{"formula": "Pr2Ti2O5S2", "sg": "I4/mmm", "xc": "MACE-MPA-0 (machine-learned potential)", "formation energy [eV/atom]": -2.99}
{"formula": "orthorhombic Ag2SiTe3", "sg": "Cmc2_1", "xc": "PBEsol", "calculated smallest direct gap [eV]": 0.521}